At the transition-state theory on ωB97M-V//r2SCAN+rVV10 level, the reaction O-H* + HfCl4 → O-HfCl3* + HCl at a full inhibitor layer of imidazole (bound by imidazole + OH* → C3H3N2* + H2O; 3.3 per nm²) on non-crystalline HfO2 with 6.7 surface OH groups per square nanometer (1.19 nm² cell, gas at 10 Pa) (remark: not checked against measurements; an unconfirmed saddle; one patch of a glass that a learned potential made; the separated products may be too high; with estimated vibrations) shows a log10(net TOF / s⁻¹) at 150 °C, without competing reactions of -0.2, a log10(net TOF / s⁻¹) at 250 °C, without competing reactions of 2.4 and a log10(net TOF / s⁻¹) at 350 °C, without competing reactions of 3.8.
According to transition-state theory on rev-vdW-DF2//r2SCAN+rVV10, the reaction [C4H12NSi]* + Mo(MeCp)(CO)2(NO) → [C4H12NSi]Mo(MeCp)(CO)(NO)* + CO (Mo(MeCp)(CO)2(NO) = dicarbonyl(methylcyclopentadienyl)(nitrosyl)molybdenum) at a full inhibitor layer of bis(dimethylamino)dimethylsilane (bound by SiMe2(NMe2)2 + H* → SiC4H12N* + C2H7N; 2.1 per nm²), less one molecule per cell, on non-crystalline SiO2 with 4.1 surface OH groups per square nanometer (1.45 nm² cell, gas at 10 Pa) (remark: not checked against measurements; an unconfirmed saddle; one patch of a glass that a learned potential made; the reference layer relaxed to a lower form; the slab has a lower form; with estimated vibrations) has a log10(net TOF / s⁻¹) at 150 °C, without competing reactions of -21.1, a log10(net TOF / s⁻¹) at 250 °C, without competing reactions of -17.5 and a log10(net TOF / s⁻¹) at 350 °C, without competing reactions of -15.0.
According to transition-state theory on rev-vdW-DF2//r2SCAN+rVV10, the reaction [C4H9S]* + Ru(tmm)(CO)3 → [C4H9S]Ru(tmm)(CO)2* + CO (Ru(tmm)(CO)3 = tricarbonyl(trimethylenemethane)ruthenium) at a full inhibitor layer of butanethiol (bound by BuSH → C4H9S* + ½ H2; 6.1 per nm²) on bare W(110) (1.48 nm² cell, gas at 10 Pa) (remark: not checked against measurements; from a constrained structure, not a true saddle; the final products' energy is unknown; with estimated vibrations) has a log10(net TOF / s⁻¹) at 150 °C, without competing reactions of -102.8, a log10(net TOF / s⁻¹) at 250 °C, without competing reactions of -83.8 and a log10(net TOF / s⁻¹) at 350 °C, without competing reactions of -70.9.